Computed values

Q: What does DFT-HSE06 give for NdDyBiO$_{4}$I (P4mm)?
A: The energy of formation is -2.60 eV per atom.

Q: What does DFT-r2SCAN give for calcium oxide (CaO$_{2}$) (Cmce)?
A: The energy of formation is -2.13 eV per atom.
Experimentally, CaO2 (I4/mmm) has a formation enthalpy of -157.5 kcal/mol, or -2.277 eV/atom.

Q: What does HSE06+D3 give for barium magnesium cadmium arsenide (Ba$_{3}$MgCd$_{5}$As$_{6}$) (I$\bar{4}$m2)?
A: The energy of formation is -0.80 eV per atom.

Task: estimate the r²SCAN+U result for LiCr(SeO$_{3}$)$_{2}$ (P3).
Answer: energy of formation -1.51 eV per atom

Task: estimate the DFT-HSE06 result for mercury tungsten oxide (Hg$_{2}$WO$_{4}$) (C2/c).
Answer: energy of formation -1.36 eV per atom
In the lab, Hg2WO4 (phase not stated) shows a formation enthalpy of -958 kJ/mol (298 K).

Q: What does r²SCAN+rVV10 give for InSbTe (P$\bar{3}$m1)?
A: The energy of formation is -0.15 eV per atom.

Task: estimate the DFT-r2SCAN result for praseodymium nickel boride (PrNi$_{12}$B$_{6}$) (Cmc2$_{1}$).
Answer: energy of formation -0.40 eV per atom

Task: estimate the r²SCAN+rVV10 result for SrAl2O4 (C2).
Answer: energy of formation -3.36 eV per atom
When SrAl2O4 (P21) is measured, the formation enthalpy is -554.98 kcal/mol (298 K).

Q: What does DFT-r2SCAN give for strontium lanthanum carbide (Sr$_{4}$La$_{5}$C$_{18}$) (C2/m)?
A: The energy of formation is -0.23 eV per atom.

Task: estimate the DFT-r2SCAN result for bismuth rhodium oxide (Bi$_{3}$Rh$_{3}$O$_{11}$) (Pn$\bar{3}$).
Answer: energy of formation -1.11 eV per atom

Task: estimate the DFT-r2SCAN result for the La-Ru-Sn compound LaRuSn$_{3}$ (Pm$\bar{3}$n).
Answer: energy of formation -0.56 eV per atom

Q: What does DFT-r2SCAN give for strontium molybdenum oxide (SrMo$_{2}$O$_{7}$) (P2$_{1}$/c)?
A: The energy of formation is -2.42 eV per atom.

Q: What does DFT-r2SCAN give for scandium rhodium germanide (ScRhGe) (Pnma)?
A: The energy of formation is -1.05 eV per atom.

Task: estimate the r²SCAN+rVV10 result for K(BF$_{4}$)Xe$_{2}$ (I$\bar{4}$) (spin-unpolarized).
Answer: energy of formation -2.40 eV per atom

Task: estimate the r²SCAN+rVV10 result for rock-salt PbTe (Fm-3m).
Answer: energy of formation -0.49 eV per atom
As measured, it has a formation enthalpy of -70.8 kJ/mol (altaite, 298.15 K).

Task: estimate the optB86b-vdW result for ScSbO$_{3}$ (R$\bar{3}$).
Answer: energy of formation -2.54 eV per atom